Calculated properties

Crystal & Space group & Method & Result \\
\hline
Ga2O(PO4) & P-1 & DFT (r2SCAN) & 4s-projected electron count per Ga site in the occupied bands 0.7; occupied Ga 4s band center relative to the valence band maximum -5.75 eV; 4p-projected electron count per Ga site in the occupied bands 0.9; occupied Ga 4p band center relative to the valence band maximum -4.11 eV; 3p-projected electron count per P site in the occupied bands 1.1; occupied P 3p band center relative to the valence band maximum -6.15 eV \\
K5OBr2Cl & Immm & r2SCAN+rVV10 & 3p-projected electron count per K site in the occupied bands 6.0; occupied K 3p band center relative to the valence band maximum -14.35 eV; 2p-projected electron count per O site in the occupied bands 5.4; occupied O 2p band center relative to the valence band maximum -0.65 eV; 4p-projected electron count per Br site in the occupied bands 5.7; occupied Br 4p band center relative to the valence band maximum -3.75 eV \\
CsPb2ScBr8 & P-1 & r2SCAN+rVV10 & 4p-projected electron count per Br site in the occupied bands 5.4; occupied Br 4p band center relative to the valence band maximum -1.52 eV \\
Li2NiRh2O6 & C2/m & r2SCAN+U & 3d-projected electron count per Ni site in the occupied bands 8.2; nickel 3d band centre (filled states only, Fermi level at zero) -3.50 eV; 4d-projected electron count per Rh site in the occupied bands 7.1; rhodium 4d band centre (filled states only, Fermi level at zero) -3.20 eV; 2p-projected electron count per O site in the occupied bands 5.0; oxygen 2p band centre (filled states only, Fermi level at zero) -3.98 eV \\
BaPb$_{2}$(CO$_{3}$)$_{2}$F$_{2}$ & R$\bar{3}$m & r2SCAN+rVV10 & 5p-projected electron count per Ba site in the occupied bands 6.0; occupied Ba 5p band center relative to the valence band maximum -10.36 eV; 6s-projected electron count per Pb site in the occupied bands 1.9; occupied Pb 6s band center relative to the valence band maximum -4.82 eV; 6p-projected electron count per Pb site in the occupied bands 0.9; occupied Pb 6p band center relative to the valence band maximum -3.28 eV \\
InAuCa₄N₂ & #38 & DFT (r2SCAN) & 2p-projected electron count per N site in the occupied bands 4.8; nitrogen 2p band centre (filled states only, Fermi level at zero) -1.59 eV \\
CaYAu$_{5}$Ga$_{2}$ & P4/mmm & DFT (r2SCAN) & 4d-projected electron count per Y site in the occupied bands 1.9; yttrium 4d band centre (filled states only, Fermi level at zero) -2.71 eV; 5d-projected electron count per Au site in the occupied bands 9.7; gold 5d band centre (filled states only, Fermi level at zero) -4.93 eV; 4s-projected electron count per Ga site in the occupied bands 1.2; gallium 4s band centre (filled states only, Fermi level at zero) -7.67 eV \\
CaRhTeO6 & P312 & DFT (r2SCAN) & 2p-projected electron count per O site in the occupied bands 5.0; occupied O 2p band center relative to the valence band maximum -3.58 eV \\
Ba$_{3}$YBi$_{2}$O$_{9}$ & P$\bar{3}$m1 & DFT (r2SCAN) & 5p-projected electron count per Ba site in the occupied bands 5.9; barium 5p band centre (filled states only, Fermi level at zero) -12.71 eV; 4d-projected electron count per Y site in the occupied bands 1.3; yttrium 4d band centre (filled states only, Fermi level at zero) -3.82 eV; 6s-projected electron count per Bi site in the occupied bands 1.1; bismuth 6s band centre (filled states only, Fermi level at zero) -9.66 eV \\
Rb$_{4}$GeWSe$_{6}$ & P1 & r2SCAN+rVV10 & 4p-projected electron count per Rb site in the occupied bands 6.0; occupied Rb 4p band center relative to the valence band maximum -11.22 eV; 4s-projected electron count per Ge site in the occupied bands 1.5; occupied Ge 4s band center relative to the valence band maximum -8.27 eV; 4p-projected electron count per Ge site in the occupied bands 2.2; 5d-projected electron count per W site in the occupied bands 4.8 \\
La6PdAg2 & Amm2 & DFT (r2SCAN) & 4d-projected electron count per Ag site in the occupied bands 9.7; silver 4d band centre (filled states only, Fermi level at zero) -4.93 eV \\
LiBaGdS$_{3}$ & Cmcm & DFT (r2SCAN) & 5p-projected electron count per Ba site in the occupied bands 6.0; occupied Ba 5p band center relative to the valence band maximum -11.98 eV; 5d-projected electron count per Gd site in the occupied bands 1.9; 4f-projected electron count per Gd site in the occupied bands 7.1; occupied Gd 4f band center relative to the valence band maximum -3.80 eV; 3p-projected electron count per S site in the occupied bands 5.1 \\